First-principles data

Compound & Symmetry & Functional & Average plasma frequency [eV] \\
\hline
Ni31Si12 & P321 & r2SCAN, from the Fermi surface & 1.89 \\
Co₇Al₃ & C2/m & r2SCAN, from the Fermi surface & 5.40 \\